Sn2S3Se (Cm, #8), Cm order with 33% unlike pairs / LDA / energy relative to the Cm order with 38% unlike pairs: -0.805 meV/atom